PBEsol ΔSCF on r²SCAN+rVV10 geometries gives a surface N atom (bonded to 2 H and 2 Hf, and to Hf of the adsorbate; level with the adsorbate-free surface's top heavy atom) beside intact adsorbed Hf(NMe2)4 on aminated (001)-oriented monoclinic HfO2 with surface densities of 3.8 nm⁻² for bridging NH2 and 3.8 nm⁻² for bridging OH (coverage 0.95 per nm²) (remark: its lab check passed, but had no case like this; the surface is metastable, as it has a lower form; at best metastable, as a reacted form is lower) a N 1s core-level binding energy (CLBE, from the surface's pre-adsorption vacuum level, aligned to one measured peak) of 402.31 eV.
DD-PBE0 on HSE06 geometries predicts that the scandium-fluorine pair (Sc_Si–F_i) in 4H-silicon carbide (P6_3mc) (4H polytype, charge -1, spin 1/2, on the quasi-cubic site of Si, about C1 symmetry, nucleus: F with 3 Si at 1.88 to 2.14 Å and 1 Sc at 2.11 Å, part of the defect, 2.21 Å from the atom with the most spin) (remark: this charge is never the stable one) has an isotropic ¹⁹F hyperfine coupling constant of 35.6 MHz, a ¹⁹F dipolar hyperfine coupling T (A∥ = A_iso + 2T) of 39.5 MHz and an integrated spin magnetization in the atom's Voronoi volume of 0.022 electrons.
rev-vdW-DF2 predicts that an ordered monolayer of the thiol C11H22S (R-SH → RS* + ½ H2, R = undec-10-enyl) on bare Co(0001) (5.44 molecules per nm², 2 per cell) (remark: not checked against measurements; uncertain by about 0.2 μB) has a FM slab spin moment difference, coated minus uncoated of -0.5 μB per molecule.
r2SCAN meta-GGA predicts that a cadmium-on-nitrogen substitution (CdN) in cubic hafnium nitride (Fm-3m) has a Bader charge on Cd of -1.48 e, an atomic magnetic moment of cadmium of 0 μ_B, a relaxation volume of 19.1 Å^3 and a minimum Cd-Hf distance of 2.50 Å.
rev-vdW-DF2 gives the band of the torsion of OH bonded to Si (one mode per cell) at the reacting site after the step B-O-H* + HfCl4 → B-O-HfCl3* + HCl (earlier: BCl3 binds at O-H and loses Cl as HCl, then H2O replaces the grafted group's Cl with OH, releasing HCl (twice)) on hydroxylated α-cristobalite SiO2(101) (single silanols, 4.9 OH/nm²) (1.6 nm² cell) (remark: not checked against measurements; the product may have lower forms) a surface-normal component of the infrared intensity per cell of 25 km/mol.
BEEF-vdW on rev-vdW-DF2 geometries predicts that an ordered monolayer of the carboxylic acid C8H8O2 (R-COOH → RCOO* + H*, R = benzyl, H* on a surface anion) on clean AlN(10-10) surface (2.59 molecules per nm², 2 per cell) (remark: not checked against measurements) has a SAM formation energy per molecule vs the unfunctionalized surface and gas-phase precursor (negative if exothermic) of -4.59 eV.
ωB97M-V/C-PCM//B3LYP-D4 gives H3PO4 attack on a Si(OH)3-OSiH3 cluster representing SiO2 with Si–O bond rupture in aqueous medium (6 further explicit waters, etchant at 1 mol/L, associative path) (remark: this method missed its lab check; a structure keeps a stray imaginary mode) a G(INT2, adduct) − G(separated reactants) at 25 °C of 67.0 kJ mol⁻¹.
LAK with a full core hole on r²SCAN geometries predicts that an O atom (neighbours Ga at 1.81 Å (which has 4 O), Zn at 2.01 Å (4 O), Zn at 2.06 Å (5 O), In at 2.24 Å (7 O)) in amorphous In-Ga-Zn oxide (In:Ga:Zn = 1:2:1) (defect-free, quenched sample 5, 1 eV broadening, energy scale calibrated to ZnO's measured peak) (remark: not checked against measurements; a learned potential made the glass) has an O K-edge absorption intensity at the top of peak 1 of 3 (as a cross section) of 0.67 Mb, an O K-edge XANES peak height (absolute cross section, 2nd of 3 peaks) of 1.01 Mb and an O K-edge absorption cross section at the 3rd of 3 peaks of 0.82 Mb.
rev-vdW-DF2 gives the reaction Al(N(CH3)2)3* → Al(N(CH3)2)2* + N(CH3)2* on Al-terminated RuAl(100) precovered with 1.9 tmm per nm² (1.61 nm² cell, tmm: trimethylenemethane) (remark: this method missed its lab check on clean surfaces' barriers) a forward activation barrier from the adsorbed reactant of 0.70 eV, a transition-state level on the energy profile, with the gas-phase reactant as zero of -1.60 eV and an ETS(covered) − ETS(clean), both relative to the gas phase of 0.56 eV.
HSE06 hybrid DFT predicts that Rh on Al's site in Al2SbAs (P-4m2) (an ordered alloy) has an emission linewidth at 300 K for hole capture by the -1 charge state of 0.25 eV.
r2SCAN meta-GGA gives a Si dangling bond (backed by three Si) near the interface of Si2N2O on Si(001) (1.0 Å into the Si from interface 2, total charge 0, reaction: Si• + H2O → Si-OH + H) (remark: one path at one site in one model; the bonds that change differ from those named; the released atom ends up bonded, not free; only H's modes are counted; not checked against measurements) a ZPE correction to Ea,fwd with ordinary hydrogen (protium) of -0.184 eV, a zero-point energy contribution to the forward reaction barrier for deuterium of -0.130 eV, a ΔZPE of the reverse barrier with hydrogen of -0.105 eV, a ΔZPE of the reverse barrier with deuterium of -0.074 eV, a zero-point energy contribution to ΔE of reaction, with hydrogen of -0.080 eV and a zero-point energy contribution to ΔE of reaction, with deuterium of -0.056 eV.
LAK on r²SCAN geometries gives a Ga atom (bonded to 4 O; 3.55 Å from the defect) (the higher in coupling of 2 such) at interstitial H (charge +1; as a hydroxyl; nearest metals Zn at 2.4 Å, In at 2.5 Å, Zn at 2.6 Å, Ga at 2.8 Å and Zn at 3.5 Å) in amorphous multicomponent oxide with In, Ga and Zn cations in a mole ratio of 1:3:2 (remark: such values missed their lab check; a learned potential made the glass) a ⁷¹Ga QCC (C_Q) of 11.1 MHz.
CCSD(T)//ωB97X-D3(BJ) predicts that the protolytic elimination of HCl from SiHCl(OCH3)2 + CH3OH to form SiH(OCH3)3 in the gas phase (remark: the same calculation in ωB97M-V missed its lab check on activation energies) has an enthalpy barrier at 298 K with respect to the free reactants on the singlet potential energy surface of 49.2 kJ mol⁻¹.
r²SCAN+rVV10//rev-vdW-DF2 predicts that SiCl adsorbed on Si-terminated Mo3Si(110) precovered with 11.8 O per nm² (1.35 nm² cell) (remark: the same calculation in rev-vdW-DF2 missed its lab check on clean surfaces; the surface itself rearranges; the layer rearranges into a higher form than its reference, and a lower one may exist; an adsorbed state may be short-lived; the layer has a lower arrangement that the search missed; the clean surface was searched harder than the layer) has an E_ads − E_ads(clean surface), positive if weaker of 0.61 eV.
r²SCAN+rVV10//rev-vdW-DF2 gives adsorbed O atom on Br-precovered Mo(321), Br precoverage 6.3 × 10¹⁴ cm⁻² (1.11 nm² cell) (remark: the same calculation in rev-vdW-DF2 missed its lab check on clean surfaces) a formation energy referenced to gas-phase H2O and H2 of -1.51 eV and an E_ads − E_ads(clean surface), positive if weaker of 0.43 eV.
transition-state theory on r²SCAN+rVV10 predicts that a single Cr adatom at an A step (with a square microfacet) of Al(111) (remark: this method missed its lab check on barriers) has a hopping rate per path along the step edge, at its foot, at 25 °C of 1.4e+06 s⁻¹, a hopping rate per path along the step edge, at its foot, at 100 °C of 2.8e+07 s⁻¹, a hopping rate per path along the step edge, at its foot, at 250 °C of 8.4e+08 s⁻¹ and a hopping rate per path along the step edge, at its foot, at 400 °C of 5.6e+09 s⁻¹.
PBE0-D3(BJ)/SMD//B3LYP-D4 gives the aqueous-phase reaction between HOCl and GeH2(SiH3)2 forming HCl and GeH(OH)(SiH3)2 (undissociated molecules at 1 mol/L in pure water, no explicit solvent) (remark: checked against only a few measurements) a Gibbs free energy change for the reaction at 25 °C of -258.2 kJ mol⁻¹.
r2SCAN meta-GGA gives a Zn atom (bonded to 3 O and 1 H; to 4 O without the defect; 1.78 Å from the defect) at an O vacancy holding one H (charge -1; as H on metal; the missing O was bonded to 4 Zn; nearest metals Zn at 1.9 Å, Zn at 1.9 Å, Zn at 2.0 Å, Zn at 2.5 Å and In at 3.0 Å) in amorphous In-Zn oxide (In:Zn = 1:5) (remark: not checked against measurements; a learned potential made the glass; it may ionize in a larger cell; metals trap two of the electrons, and in HSE06 such forms are almost never as stable as charge +1; without the cell's charged background, about 0.2 eV higher per unit of positive charge; with the core hole its sign may differ) an initial-state Zn 1s core-level binding energy shift relative to the Zn average in the defect-free film of 0.45 eV and a defect-induced initial-state shift in the Zn 1s binding energy of the same atom of 0.66 eV.
optB88-vdW on rev-vdW-DF2 geometries predicts that an ordered monolayer of the thiol C12H26S (R-SH → RS* + H*, R = dodecyl, H* on a surface anion) on clean RuO2(110) surface (2.55 molecules per nm², 1 per cell) (remark: this kind of calculation missed its lab check; r2SCAN+rVV10's magnetism here may be an artefact; such changes were mostly too negative; noisy by about 0.05 eV; without spin, though the layer may be magnetic) has a ΔWF upon coating of -0.84 eV.
r²SCAN with semicore states predicts that an In atom (bonded to 6 O at 2.16 to 2.28 Å) in a-InGaO (In:Ga = 2:1) (defect-free, quenched sample 8) (remark: such values missed their lab check, which had only other elements; a learned potential made the glass; the sign means little, as η is near 1) has a quadrupole coupling constant C_Q of ¹¹⁵In of -144 MHz.
HSE06 hybrid DFT predicts that the magnesium-magnesium pair (MgAl–MgAl) in θ-aluminum oxide (C2/m) (charge +1, spin 3/2, on the Al site with 4 O at a mean 1.77 Å and the Al site with 6 O at a mean 1.93 Å, about C1 symmetry, nucleus: O with 3 Al at 1.79 to 1.97 Å, 4.74 Å from the atom with the most spin) has a ¹⁷O principal hyperfine coupling constant (smallest in magnitude) of -1.96 MHz, a ¹⁷O A-tensor eigenvalue of intermediate magnitude of -2.02 MHz, a ¹⁷O principal hyperfine coupling constant (largest in magnitude) of -51.9 MHz and an A_iso^core(¹⁷O) of 13.9 MHz.
r²SCAN+rVV10 gives the band of the C-Si stretch of SiH2 bonded to C and Cl (mixed with the Si-C stretch of C bonded to four Si; one mode per cell) at the reacting site after the step SiH2Cl2(g) → SiH2Cl* + Cl* (at the two atoms of one dimer (bare Si and bare C)) on otherwise H-covered Si(001)-2×1 (2.4 nm² cell) (remark: the product may have lower forms) a harmonic vibrational frequency of 779 cm^-1 and a harmonic freq. (deuterated, H → D) of 784 cm^-1.
HSE06 hybrid DFT gives Al on Hf's site next to Al on Zr's site in HfZrO4 (Pc) (polar orthorhombic phase, Hf and Zr in alternate (001) planes, charge -1, spin 1/2, about C1 symmetry, nucleus: Al with 6 O at 1.90 to 2.16 Å, part of the defect, 4.28 Å from the atom with the most spin) (remark: this charge is never the stable one; the isotropic part lacks core polarization) a principal ²⁷Al hyperfine coupling of smallest magnitude of -0.31 MHz, a principal ²⁷Al hyperfine coupling of second-largest magnitude of 0.34 MHz and a ²⁷Al principal hyperfine constant Aii (largest in magnitude) of -0.34 MHz.
HSE06 on r²SCAN geometries gives cubic boron arsenide (F-43m) (in shear on (001) along [100], other stresses relaxed) (remark: on a coarse k-mesh that may miss the band edges) a band gap at the r2SCAN maximum stress of 0.00 eV.